| Crystal | Symmetry | Theory | Result |
|---|---|---|---|
| Hf4 Ru5 Ta1 | P4/mmm, #123 | r²SCAN | reflectance at a wavelength of 450 nm 49 %; reflectance at a wavelength of 550 nm 49 %; reflectance at a wavelength of 633 nm 51 %; reflectance at a wavelength of 650 nm 50 % |
| Au4 Ca1 In1 Mg2 | R-3m, #166 | r²SCAN | DOS at the Fermi level 0.32 per eV per atom |
| F2 O6 S2 Tl1 | P-3, #147 | r2SCAN+rVV10 | me* 14.00 m_0 |
| B2 Ca3 Pd1 Pt6 | R-3m, #166 | r²SCAN | reflectance at a wavelength of 450 nm 51 %; reflectance at a wavelength of 550 nm 55 %; reflectance at a wavelength of 633 nm 64 %; reflectance at a wavelength of 650 nm 65 % |
| Al1 Pd1 Y2 | P4/mmm, #123 | r²SCAN | bare conduction-electron plasma energy Ep 4.27 eV; smallest principal value of unscreened ħω_p 4.15 eV; lowest volume plasmon energy Ep 12.33 eV; localised surface plasmon Q factor (−ε1/ε2) for 633 nm light 0.05; absorptance averaged over the solar spectrum in the opaque limit 46 %; T_vis of a 10 nm film 36 % |
| Au3 In8 Sr3 | Immm, #71 | r²SCAN | real dielectric function ε1(633 nm) -4.1; imaginary part of the dielectric function at 633 nm 26 |
| Cu1 Fe1 Sb1 | P4/nmm, #129 | r²SCAN | magnitude of the Fe spin magnetic moment with spin-orbit coupling 2.81 Bohr magnetons; net spin moment μS from a spin-orbit calculation 2.60 μB per formula unit |
| Mn1 Na1 Sc1 Te3 | Cmcm, #63 | r2SCAN+rVV10 shifted to the HSE06 gap | theoretical onset energy in excess of the band gap Eg 0.11 eV; direct optical absorption onset E_onset at 10 μm⁻¹ 2.12 eV; direct-transition absorption coefficient α(589 nm) 9.0 per μm; η_max of an ideal 0.5 μm thick solar cell (direct transitions only) 23.5 % |